* BiZrO4 (bismuth zirconium oxide) in P-1, no. 2, (01-1) facet: r2SCAN meta-GGA specific surface energy 0.69 J m-2
* CuMnO3 in P-1: r2SCAN meta-GGA ΔHf -1.50 eV/atom
* CuAl2-type Ta2Ni, (100) facet, no spin: r2SCAN meta-GGA work function Φ 3.67 eV
* TiReSi (titanium rhenium silicide) in P-62m, no. 189: r2SCAN meta-GGA ΔHf -0.79 eV/atom
* Co-Pt compound CoPt2 in I4/mmm, no. 139: r2SCAN meta-GGA total magnetic moment per atom 0.92 μ_B/atom
* Sm2C2Te in C2/c, no. 15: HSE06 hybrid DFT average volume per atom 21.3 Å^3/atom
* Pb15Zr16TaO48 (lead zirconium tantalum oxide) in P1, no. 1: r2SCAN meta-GGA average volume per atom 14.6 Å^3/atom
* W-Ru-In compound WRu3In2 in Cmmm, no. 65: r2SCAN meta-GGA total magnetic moment per atom 0.00 μ_B/atom
* Zr5Sb3 (zirconium antimonide) in Pnma, no. 62: r2SCAN+rVV10 ΔHf -0.80 eV/atom
* TiO2-II in Pbcn, (110) surface: r2SCAN meta-GGA specific surface energy 1.12 J m-2 [experimental value: TiO2 (rutile, P42/mnm): mean surface energy = 2.2 J/m² (calorimetry)]
* MgZn3Se4 (magnesium zinc selenide) in I-42m, no. 121, selenium monovacancy (V_Se): the study of a defect in HSE06 (with r2SCAN's lattice and size correction) donor level below the CBM (HSE06) 1.04 eV, defect acceptor ionization energy EA − EV calculated with HSE06 2.64 eV, deepest defect level from the nearest band edge (HSE06) 1.04 eV
* PrPaO4 (praseodymium protactinium oxide) in I4_1/amd, no. 141: r2SCAN meta-GGA ΔHf -3.90 eV/atom
* Na2ZnSiO4 in Pc, (100) surface: r2SCAN meta-GGA specific surface energy 0.91 J m-2
* Mg3In2Se6 (magnesium indium selenide) in R3, no. 146: r2SCAN meta-GGA total magnetic moment per atom 0.00 μ_B/atom
* ZnInAsSe in R3m, no. 160: HSE06+D3 calculated band-gap energy 1.11 eV
* BaY2MgO5 (barium yttrium magnesium oxide) in Immm, no. 71: r2SCAN+rVV10 total magnetic moment per atom 0.00 μ_B/atom